PBE+U predicts that Gd5Ga2P [Amm2] has a maximum site-projected spin moment of 7.070 μ_B.
HSE06 hybrid DFT predicts that RaIrPtO6 [P312] (remark: doubtful: the run may have ended in a false, metastable or unconverged electronic or spin state) has a maximum site-projected spin moment of 0.724 μ_B.
MS-B86bl gives La2VNiO6 [R-3] (remark: not the ground state) a maximum site-projected spin moment of 1.603 μ_B.
r2SCAN meta-GGA predicts that Y3TiO6 [R3] has a maximum site-projected spin moment of 0.727 μ_B.
r2SCAN meta-GGA gives CrRuIrGa [R3m] a maximum site-projected spin moment of 2.413 μ_B.
HSE06 hybrid DFT gives Rb3MnO4 [I-42m] (at 0.5 GPa) a maximum site-projected spin moment of 1.794 μ_B.
DFT (PBEsol) predicts that Mn2CoAl [F-43m] (+1.5% equibiaxial strain in (110)) (remark: doubtful) has a maximum site-projected spin moment of 2.501 μ_B, a strain energy of 6.033 meV/atom and a mean in-plane stress σ_∥ (positive = tensile) of 5.662 GPa.
HISS gives VSn4Te10 [P-3m1] (-3% uniaxial strain along [11-20]) a maximum site-projected spin moment of 2.277 μ_B.
DFT (PBEsol) gives BaNaNiF6 [C2] (constrained to the BaCuNiF6 lattice) a maximum site-projected spin moment of 0.758 μ_B.
rVV10 gives VCdBr4 [C2/m] (spins parallel) a maximum site-projected spin moment of 2.496 μ_B.
BEEF-vdW gives RuCuF6 [P-31c] (constrained to the RuAgF6 lattice) a maximum site-projected spin moment of 1.915 μ_B.
DFT (PBEsol) gives Hf2SnV2S10 [P-3m1] a maximum site-projected spin moment of 1.422 μ_B.
DFT-LDA gives AgHoO2 [R-3m] (constrained to the NaHoO2 lattice) a maximum site-projected spin moment of 3.807 μ_B.
DFT (PBEsol) gives PbMn2F6 [P-31m] a maximum site-projected spin moment of 4.540 μ_B.
MS2 gives SrCaFeN2 [C2/m] (-2.25% strain applied along the [100] axis) a maximum site-projected spin moment of 2.662 μ_B.
HSE06 hybrid DFT predicts that Rb2CuVCl6 [P-3m1] has a maximum site-projected spin moment of 1.906 μ_B.